ordered Sn0.375Si0.625 [P-43m, No. 215] (P = 2 GPa) was studied in DFT-HSE06, where its computed bandgap energy equals 1.1 eV.
Within DFT-PBEsol, CoAl2 [C2/c, No. 15] (at the lattice parameters of CoIn2) is found to have a computed bandgap energy of 0.0 eV.
Within DFT-PBE, antifluorite Rb2S [Fm-3m] (at 3 GPa) is found to have a computed bandgap energy of 2.3 eV.
In the lab, HgSe (F-43m) shows a band gap of 0.0 eV (zero-gap material). wurtzite mercury(II) selenide was studied in HSE06+D3(BJ), where its computed bandgap energy equals 0.0 eV.